YAl2Ge2 (P-3m1) | r2SCAN | density ρ 4.63 g cm⁻³ | energy above the lowest-energy combination of other phases -22 meV/atom | E_coh 4.30 eV/atom | density of states at the Fermi level 0.29 per eV per atom
CsNiGe2Te6 (P312) | r2SCAN+rVV10 | density ρ 5.14 g cm⁻³ | energy above the lowest-energy combination of other phases 114 meV/atom | E_coh 3.13 eV/atom | density of states at the Fermi level 0.21 per eV per atom
Pd2ThS4 (I4_1/a) | r2SCAN+rVV10 | density ρ 6.80 g cm⁻³ | energy above the lowest-energy combination of other phases 26 meV/atom | E_coh 5.15 eV/atom
Co16MoO4(TeO6)4(TeO3)3 (P1) | r2SCAN+U+rVV10 | density ρ 5.64 g cm⁻³ | energy above the lowest-energy combination of other phases 26 meV/atom
NaIn7As6Te2 (P-4m2) | r2SCAN | density ρ 5.17 g cm⁻³ | energy above the lowest-energy combination of other phases 11 meV/atom | E_coh 2.94 eV/atom
TlNiO3 (Pnma) | r2SCAN | density ρ 9.72 g cm⁻³ | energy above the lowest-energy combination of other phases 33 meV/atom | E_coh 3.92 eV/atom | density of states at the Fermi level 0.12 per eV per atom
Pd3Cu (P-3m1) | r2SCAN | density ρ 11.22 g cm⁻³ | energy above the lowest-energy combination of other phases 15 meV/atom | E_coh 4.09 eV/atom | density of states at the Fermi level 1.11 per eV per atom
Mn4Co5Ga (P4/mmm) | r2SCAN | density ρ 8.37 g cm⁻³ | energy above the lowest-energy combination of other phases 60 meV/atom | E_coh 4.08 eV/atom | density of states at the Fermi level 0.63 per eV per atom
indium fluoride (Pnma) | r2SCAN+rVV10 | density ρ 5.90 g cm⁻³ | E_coh 4.10 eV/atom; vs measured: InF3 (R-3c): cohesive energy = 4.31 eV per atom (heats of formation); InF3 (hexagonal, R-3c): density = 4.39 g/cm³ (298 K)
SrHgS2 (R-3m) | r2SCAN | density ρ 4.32 g cm⁻³ | energy above the lowest-energy combination of other phases 67 meV/atom | E_coh 3.34 eV/atom
Li5CoN3 (Pmmn) | r2SCAN | density ρ 2.81 g cm⁻³ | energy above the lowest-energy combination of other phases 5 meV/atom | E_coh 3.40 eV/atom
Cu12Hg6Sn5SiTe24 (C2) | HSEsol | density ρ 6.74 g cm⁻³ | energy above the lowest-energy combination of other phases 1 meV/atom
NaInSiO3 (Cc) | r2SCAN | density ρ 4.02 g cm⁻³ | energy above the lowest-energy combination of other phases 105 meV/atom | E_coh 4.98 eV/atom
In17RuWMo2O36 (P1) | r2SCAN | density ρ 7.14 g cm⁻³ | E_coh 4.79 eV/atom
PdAlTe4 (P2/m) | r2SCAN+rVV10 | density ρ 6.94 g cm⁻³ | energy above the lowest-energy combination of other phases 46 meV/atom | E_coh 3.38 eV/atom | density of states at the Fermi level 0.35 per eV per atom
SrPdSi (P2_13) | r2SCAN | density ρ 5.30 g cm⁻³ | E_coh 4.33 eV/atom | density of states at the Fermi level 0.198 per eV per atom
Ta15Se28 (P321) | r2SCAN+rVV10 | density ρ 8.57 g cm⁻³ | E_coh 5.58 eV/atom | density of states at the Fermi level 0.38 per eV per atom
Ti7InB12Sb (P3m1) | r2SCAN | density ρ 5.32 g cm⁻³ | energy above the lowest-energy combination of other phases 46 meV/atom | E_coh 6.30 eV/atom | density of states at the Fermi level 0.16 per eV per atom
Hg11Cd15Te20Se6 (R3m) | r2SCAN+rVV10 | density ρ 6.48 g cm⁻³ | energy above the lowest-energy combination of other phases 39 meV/atom | E_coh 2.19 eV/atom
Bi7Ta3O18 (C2/m) | r2SCAN | density ρ 9.33 g cm⁻³ | energy above the lowest-energy combination of other phases 4 meV/atom | E_coh 5.27 eV/atom; vs measured: Bi7Ta3O18 (phase not stated): density = 9.395 g/cm³ (from XRD lattice parameters)
zinc-blende magnesium selenide (F-43m) | r2SCAN | density ρ 3.27 g cm⁻³ | energy above the lowest-energy combination of other phases 5 meV/atom | E_coh 3.59 eV/atom; vs measured: MgSe (cubic): density = 4.2 g/cm³; MgSe (phase not stated): cohesive energy = 662 kJ/mol (heats of formation)
praseodymium oxytelluride (I4/mmm) | r2SCAN | density ρ 6.68 g cm⁻³ | energy above the lowest-energy combination of other phases -183 meV/atom
Ag4TiNb3O12 (R3c) | r2SCAN | density ρ 6.57 g cm⁻³ | energy above the lowest-energy combination of other phases 59 meV/atom | E_coh 5.50 eV/atom | density of states at the Fermi level 0.27 per eV per atom
NaInSnO4 (Pmc21) | r2SCAN | density ρ 6.19 g cm⁻³ | energy above the lowest-energy combination of other phases -5 meV/atom | E_coh 4.48 eV/atom
Ge2Si5H2 (Aem2) | r2SCAN+D4 | density ρ 2.58 g cm⁻³ | energy above the lowest-energy combination of other phases 35 meV/atom
SrBON (P2_1/c) | r2SCAN | density ρ 4.17 g cm⁻³ | energy above the lowest-energy combination of other phases 0 meV/atom | E_coh 6.08 eV/atom
Ba7Zn2In4Sn6Br2 (R-3m) | r2SCAN+rVV10 | density ρ 5.67 g cm⁻³ | energy above the lowest-energy combination of other phases 28 meV/atom | E_coh 3.47 eV/atom | density of states at the Fermi level 0.16 per eV per atom
Na2ZnGeS4 (Pc) | r2SCAN | density ρ 2.81 g cm⁻³ | energy above the lowest-energy combination of other phases 20 meV/atom | E_coh 3.39 eV/atom
Ti4AuGa2Al9 (I4/mmm) | r2SCAN | density ρ 5.20 g cm⁻³ | energy above the lowest-energy combination of other phases 2 meV/atom | E_coh 4.23 eV/atom | density of states at the Fermi level 0.37 per eV per atom
Na3Sr2NbO6 (Fddd) | r2SCAN | density ρ 4.24 g cm⁻³ | energy above the lowest-energy combination of other phases 27 meV/atom | E_coh 5.11 eV/atom
NaBeB3O6 (C222_1) | PBEsol | density ρ 2.18 g cm⁻³ | energy above the lowest-energy combination of other phases 86 meV/atom
SnTe3 (P4/nmm) | r2SCAN | density ρ 6.41 g cm⁻³ | energy above the lowest-energy combination of other phases 63 meV/atom | E_coh 2.59 eV/atom | density of states at the Fermi level 0.46 per eV per atom